First-principles data

a-InGaZnO<sub>4</sub> at a low density of 5.24 g/cm³, O atom (bonded to 1 In and 3 Zn at 1.97 to 2.22 Å), defect-free, melt-quenched sample 8 by HSE06 on r2SCAN geometries (remark: such values missed their lab check; a learned potential made the glass) => ¹⁷O quadrupolar coupling constant C_Q -1.99 MHz